Simulation summary

monoclinic Al8P3As4Sb (space group #6) was studied in GGA-PBEsol (remark: doubtful), where its average electronic part of the relative permittivity equals 9.430 and its static refractive index n(0) averaged over directions equals 3.071.
β-Nb2C (space group #162) was studied in AM05, where its DOS within ~0.2 eV of E_F equals 0.468 states/eV per atom.
In3AlS6 (space group Cm) (at 4 GPa) was studied in HSE06+D3, where its calculated smallest direct gap equals 1.735 eV.
cubic CaMgAgY intermetallic (space group #216) was studied in PET-OMat-S (machine-learned potential), where its speed of sound (longitudinal, polycrystalline) equals 3.905 km s⁻¹, its transverse elastic wave velocity in the polycrystal equals 2.083 km s⁻¹ and its Θ_D (elastic) equals 232.7 K.
Mn2CoGa (space group F-43m) (+1.6% biaxial strain in the (111) plane) was studied in GGA-PBEsol (remark: doubtful), where its average volume per atom equals 11.6 A^3/atom.
tetragonal calcium tin sulfide (CaSnS2) (space group #129) (starting structure Pmn2_1) was studied in SCAN0, where its E − E(P21/m) equals 0.08 meV per atom.
monoclinic Rb6H4IBr (space group #12) was studied in HSE (remark: without LO-TO splitting), where its highest Γ-point phonon frequency equals 659 cm-1.
Within LDA (VWN), Rb2SeBr4 (space group I4/mmm) is found to have a calculated energy band gap of 1.75 eV.
Within r²SCAN, monoclinic sodium silver gold fluoride (Na2AgAuF4) (space group #6) is found to have an average volume per atom of 13.7 A^3/atom.
Within r²SCAN+D3(BJ), Hf2TiSe6 (space group P-3m1) is found to have a formation enthalpy of -1.45 eV per atom.
InGaAlPTe3 (space group Cm) was studied in r²SCAN, where its mean Ga–neighbor distance (4 nearest neighbors) equals 2.581 angstrom and its mean In–neighbor distance (4 nearest neighbors) equals 2.749 angstrom.
Within r²SCAN, orthorhombic Eu2Bi3 intermetallic (space group #71) is found to have a formation enthalpy of -0.84 eV per atom.